HfS2 (P-3m1) with 1.04% of the S sites occupied by N (3.1×10²⁰ cm⁻³) (layered bulk, periodic dopants (q = 0), undoped r2SCAN+rVV10 cell, w/o SOC) was studied in r²SCAN on r²SCAN+rVV10 geometries (remark: the same calculation in HSE06 missed its lab check), where its computed hole-induced band gap change in the pristine host (jellium model, equal carrier density) equals 0.011 eV, its m*_opt (undoped host + jellium, same hole concentration) equals 0.820 mₑ and its unscreened plasma energy Ep of the host crystal with the same hole density compensated by jellium instead of dopant ions equals 0.722 eV. Within TASK on r²SCAN geometries, substitutionally Si-doped MgZnO2 (Pmc21, 6.25% of Mg sites, 1.3×10²¹ cm⁻³) (long-range-ordered alloy, regularly spaced neutral dopants, constrained to the pristine r2SCAN cell, no SO coupling) (remark: the same calculation in HSE06 missed its lab check) is found to have a computed Δ(EC − EV) of the pristine host with the same density n of jellium-compensated electrons of -0.182 eV, an increase in the absorption threshold energy on adding the same number of electrons to the undoped host in jellium of 1.354 eV, an electron optical effective mass (undoped host, same electron concentration, jellium background) of 0.593 mₑ and an unscreened free-carrier plasma energy of the undoped crystal with as many electrons and a uniform neutralising background of 2.48 eV. Within TASK on r²SCAN geometries, F-43m GaP with [Se_P] = 1.5×10²¹ cm⁻³ (6.25% of P sites) (neutral dopants on a regular lattice, r2SCAN cell of the dopant-free crystal, SOC off) (remark: the same calculation in HSE06 missed its lab check) is found to have a computed Δ(EC − EV) of the pristine host with the same density n of jellium-compensated electrons of -0.051 eV. ZnTe (F-43m) with Br on 6.25% of the Te sites (1.1×10²¹ cm⁻³) (periodic array of neutral dopants, at the undoped r2SCAN+rVV10 lattice, no spin-orbit coupling) was studied in HSE06 on r²SCAN geometries (remark: this method missed its lab check), where its computed Δ(EC − EV) of the pristine host with the same density n of jellium-compensated electrons equals -0.024 eV. Al-doped Zn2SnO4 (P4122), 12.5% Al_Zn, 3.1×10²¹ cm⁻³ (periodic supercell, dopant charge state q = 0, site next to 6 O, undoped r2SCAN cell parameters, SOC not included) was studied in DFT-r2SCAN (remark: the same calculation in HSE06 missed its lab check), where its computed Δ(EC − EV) of the pristine host with the same density n of jellium-compensated electrons equals -0.042 eV, its increase in the absorption threshold energy on adding the same number of electrons to the undoped host in jellium equals 1.892 eV, its electron optical effective mass (undoped host, same electron concentration, jellium background) equals 0.585 mₑ and its unscreened free-carrier plasma energy of the undoped crystal with as many electrons and a uniform neutralising background equals 2.70 eV. cubic ZnS (F-43m) doped with Al on 6.25% of the Zn sites (1.6×10²¹ cm⁻³) (neutral dopants on a regular lattice, r2SCAN cell of the dopant-free crystal, SOC off) was studied in DFT-r2SCAN (remark: the same calculation in HSE06 missed its lab check), where its computed Δ(EC − EV) of the pristine host with the same density n of jellium-compensated electrons equals -0.031 eV. Within TASK on r²SCAN geometries, Ga-doped MgZnO2 (Pmc2₁) with 3.12% of the Zn sites replaced by Ga (6.6×10²⁰ cm⁻³) (long-range-ordered alloy, regularly spaced neutral dopants, constrained to the pristine r2SCAN cell, no SO coupling) (remark: the same calculation in HSE06 missed its lab check) is found to have a computed Δ(EC − EV) of the pristine host with the same density n of jellium-compensated electrons of -0.048 eV, an increase in the absorption threshold energy on adding the same number of electrons to the undoped host in jellium of 0.652 eV, an electron optical effective mass (undoped host, same electron concentration, jellium background) of 0.456 mₑ and an unscreened free-carrier plasma energy of the undoped crystal with as many electrons and a uniform neutralising background of 1.41 eV. Within TASK on r²SCAN geometries, InSb (F-43m) at a substitutional Si doping level of 9.0×10²⁰ cm⁻³ (In-site dopant fraction x = 6.25%) (non-SOC calculation, ordered array of charge-neutral dopants, undoped r2SCAN+rVV10 cell parameters) (remark: the same calculation in HSE06 missed its lab check) is found to have a computed Δ(EC − EV) of the pristine host with the same density n of jellium-compensated electrons of -0.018 eV. Within LAK on r²SCAN geometries, SnO2 (P42/mnm) with As on 2.08% of the Sn sites (5.7×10²⁰ cm⁻³) (periodic array of neutral dopants, at the undoped r2SCAN lattice, no spin-orbit coupling) (remark: the same calculation in HSE06 missed its lab check) is found to have a computed Δ(EC − EV) of the pristine host with the same density n of jellium-compensated electrons of -0.001 eV, an increase in the absorption threshold energy on adding the same number of electrons to the undoped host in jellium of 0.991 eV, an electron optical effective mass (undoped host, same electron concentration, jellium background) of 0.350 mₑ and an unscreened free-carrier plasma energy of the undoped crystal with as many electrons and a uniform neutralising background of 1.50 eV. Within HSE06 on r²SCAN geometries, GaP (F-43m) at a substitutional Zn doping level of 7.7×10²⁰ cm⁻³ (Ga-site dopant fraction x = 3.12%) (neutral dopants on a regular lattice, r2SCAN cell of the dopant-free crystal, SOC off) (remark: this method missed its lab check) is found to have a computed hole-induced band gap change in the pristine host (jellium model, equal carrier density) of 0.001 eV, a m*_opt (undoped host + jellium, same hole concentration) of 0.449 mₑ and an unscreened plasma energy Ep of the host crystal with the same hole density compensated by jellium instead of dopant ions of 1.54 eV. α-Ga2O3 (R-3c) with Zr on 6.25% of the Ga sites (2.6×10²¹ cm⁻³) (periodic array of neutral dopants, at the undoped r2SCAN lattice, no spin-orbit coupling) was studied in HSE06 on r²SCAN geometries (remark: this method missed its lab check), where its computed Δ(EC − EV) of the pristine host with the same density n of jellium-compensated electrons equals -0.249 eV, its electron optical effective mass (undoped host, same electron concentration, jellium background) equals 0.492 mₑ and its unscreened free-carrier plasma energy of the undoped crystal with as many electrons and a uniform neutralising background equals 2.70 eV. Within TASK on r²SCAN geometries, cubic SrTiO3 (Pm-3m) with F on 2.08% of the O sites (1.0×10²¹ cm⁻³) (periodic array of neutral dopants, at the undoped r2SCAN lattice, no spin-orbit coupling) (remark: the same calculation in HSE06 missed its lab check; forms that distort the whole host were lower) is found to have a computed Δ(EC − EV) of the pristine host with the same density n of jellium-compensated electrons of 0.101 eV, an electron optical effective mass (undoped host, same electron concentration, jellium background) of 0.763 mₑ and an unscreened free-carrier plasma energy of the undoped crystal with as many electrons and a uniform neutralising background of 1.38 eV. R3m-phase InGaZnO4 doped on the Zn site at V/(V + Zn) = 11.1 at.% (1.4×10²¹ V atoms/cm³) (non-SOC calculation, crystal with distinct Ga and Zn layers, ordered array of charge-neutral dopants, undoped lattice constants from r2SCAN) was studied in LAK on r²SCAN geometries (remark: the same calculation in HSE06 missed its lab check), where its computed Δ(EC − EV) of the pristine host with the same density n of jellium-compensated electrons equals 0.017 eV, its increase in the absorption threshold energy on adding the same number of electrons to the undoped host in jellium equals 1.343 eV, its electron optical effective mass (undoped host, same electron concentration, jellium background) equals 0.465 mₑ and its unscreened free-carrier plasma energy of the undoped crystal with as many electrons and a uniform neutralising background equals 2.01 eV. GaSb (F-43m) with Mg on 1.56% of the Ga sites (2.7×10²⁰ cm⁻³) (periodic array of neutral dopants, at the undoped r2SCAN+rVV10 lattice, no spin-orbit coupling) was studied in DFT-r2SCAN (remark: the same calculation in HSE06 missed its lab check), where its computed hole-induced band gap change in the pristine host (jellium model, equal carrier density) equals 0.000 eV, its absorption-edge upshift ΔE (undoped host + jellium, same hole concentration p) equals 0.308 eV, its m*_opt (undoped host + jellium, same hole concentration) equals 0.305 mₑ and its unscreened plasma energy Ep of the host crystal with the same hole density compensated by jellium instead of dopant ions equals 1.12 eV. cubic ZnS (F-43m) with Br on 1.56% of the S sites (4.0×10²⁰ cm⁻³) (periodic array of neutral dopants, at the undoped r2SCAN lattice, no spin-orbit coupling) was studied in LAK on r²SCAN geometries (remark: the same calculation in HSE06 missed its lab check), where its computed Δ(EC − EV) of the pristine host with the same density n of jellium-compensated electrons equals -0.001 eV, its increase in the absorption threshold energy on adding the same number of electrons to the undoped host in jellium equals 0.741 eV, its electron optical effective mass (undoped host, same electron concentration, jellium background) equals 0.375 mₑ and its unscreened free-carrier plasma energy of the undoped crystal with as many electrons and a uniform neutralising background equals 1.21 eV. R3m-phase InGaZnO4 doped on the O site at Br/(Br + O) = 6.25 at.% (3.1×10²¹ Br atoms/cm³) (layered crystal, Ga and Zn never sharing a layer, neutral dopant supercell, 3m site bonded to 1 Ga and 3 Zn, cell not relaxed after doping (undoped r2SCAN lattice), no spin-orbit) was studied in DFT-r2SCAN (remark: the same calculation in HSE06 missed its lab check; the structure may be peculiar to so small a cell), where its computed Δ(EC − EV) of the pristine host with the same density n of jellium-compensated electrons equals -0.003 eV, its increase in the absorption threshold energy on adding the same number of electrons to the undoped host in jellium equals 1.999 eV, its electron optical effective mass (undoped host, same electron concentration, jellium background) equals 0.656 mₑ and its unscreened free-carrier plasma energy of the undoped crystal with as many electrons and a uniform neutralising background equals 2.54 eV. GaP (F-43m) with Si on 3.12% of the P sites (7.7×10²⁰ cm⁻³) (periodic array of neutral dopants, at the undoped r2SCAN lattice, no spin-orbit coupling) was studied in DFT-r2SCAN (remark: the same calculation in HSE06 missed its lab check), where its computed hole-induced band gap change in the pristine host (jellium model, equal carrier density) equals 0.024 eV, its m*_opt (undoped host + jellium, same hole concentration) equals 0.458 mₑ and its unscreened plasma energy Ep of the host crystal with the same hole density compensated by jellium instead of dopant ions equals 1.52 eV. Within TASK on r²SCAN geometries, CdTe (F-43m) at a substitutional Cu doping level of 4.5×10²⁰ cm⁻³ (Cd-site dopant fraction x = 3.12%) (non-SOC calculation, ordered array of charge-neutral dopants, undoped r2SCAN+rVV10 cell parameters) (remark: the same calculation in HSE06 missed its lab check) is found to have a computed hole-induced band gap change in the pristine host (jellium model, equal carrier density) of 0.017 eV, an absorption-edge upshift ΔE (undoped host + jellium, same hole concentration p) of 0.257 eV, a m*_opt (undoped host + jellium, same hole concentration) of 0.622 mₑ and an unscreened plasma energy Ep of the host crystal with the same hole density compensated by jellium instead of dopant ions of 1.00 eV. Within DFT-r2SCAN, BP (F-43m) at a substitutional S doping level of 6.7×10²⁰ cm⁻³ (P-site dopant fraction x = 1.56%) (neutral dopants on a regular lattice, r2SCAN cell of the dopant-free crystal, SOC off) (remark: the same calculation in HSE06 missed its lab check) is found to have a computed Δ(EC − EV) of the pristine host with the same density n of jellium-compensated electrons of -0.005 eV, an electron optical effective mass (undoped host, same electron concentration, jellium background) of 0.376 mₑ and an unscreened free-carrier plasma energy of the undoped crystal with as many electrons and a uniform neutralising background of 1.57 eV. F-43m ZnTe with [I_Te] = 1.1×10²¹ cm⁻³ (6.25% of Te sites) (non-SOC calculation, ordered array of charge-neutral dopants, undoped r2SCAN+rVV10 cell parameters) was studied in TASK on r²SCAN geometries (remark: the same calculation in HSE06 missed its lab check), where its computed Δ(EC − EV) of the pristine host with the same density n of jellium-compensated electrons equals -0.040 eV. rhenium-doped In2O3 (Ia-3) containing 9.5×10²⁰ cm⁻³ of substitutional Re_In (3.12% of that sublattice) (periodic supercell, dopant charge state q = 0, site next to 6 O, undoped r2SCAN cell parameters, site point group -3, SOC not included) was studied in DFT-r2SCAN (remark: the same calculation in HSE06 missed its lab check), where its computed Δ(EC − EV) of the pristine host with the same density n of jellium-compensated electrons equals -0.020 eV, its increase in the absorption threshold energy on adding the same number of electrons to the undoped host in jellium equals 1.206 eV, its electron optical effective mass (undoped host, same electron concentration, jellium background) equals 0.388 mₑ and its unscreened free-carrier plasma energy of the undoped crystal with as many electrons and a uniform neutralising background equals 1.84 eV. cubic SrTiO3 (Pm-3m) with Ta on 6.25% of the Ti sites (1.0×10²¹ cm⁻³) (periodic array of neutral dopants, at the undoped r2SCAN lattice, no spin-orbit coupling) was studied in LAK on r²SCAN geometries (remark: the same calculation in HSE06 missed its lab check; forms that distort the whole host were lower), where its computed Δ(EC − EV) of the pristine host with the same density n of jellium-compensated electrons equals 0.090 eV, its electron optical effective mass (undoped host, same electron concentration, jellium background) equals 0.772 mₑ and its unscreened free-carrier plasma energy of the undoped crystal with as many electrons and a uniform neutralising background equals 1.37 eV. Within TASK on r²SCAN geometries, W-doped Zn2SnO4 (P4122), 6.25% W_Zn, 1.5×10²¹ cm⁻³ (periodic supercell, dopant charge state q = 0, site next to 6 O, undoped r2SCAN cell parameters, site point group 2, SOC not included) (remark: the same calculation in HSE06 missed its lab check) is found to have a computed Δ(EC − EV) of the pristine host with the same density n of jellium-compensated electrons of -0.055 eV, an increase in the absorption threshold energy on adding the same number of electrons to the undoped host in jellium of 1.244 eV, an electron optical effective mass (undoped host, same electron concentration, jellium background) of 0.481 mₑ and an unscreened free-carrier plasma energy of the undoped crystal with as many electrons and a uniform neutralising background of 2.10 eV. Within TASK on r²SCAN geometries, Ta_Sn-doped Zn2SnO4 (P4122) at 6.25% Sn-site occupancy, 7.7×10²⁰ cm⁻³ (neutral dopants on a regular lattice, r2SCAN cell of the dopant-free crystal, SOC off) (remark: the same calculation in HSE06 missed its lab check) is found to have a computed Δ(EC − EV) of the pristine host with the same density n of jellium-compensated electrons of -0.028 eV, an increase in the absorption threshold energy on adding the same number of electrons to the undoped host in jellium of 0.858 eV, an electron optical effective mass (undoped host, same electron concentration, jellium background) of 0.414 mₑ and an unscreened free-carrier plasma energy of the undoped crystal with as many electrons and a uniform neutralising background of 1.60 eV.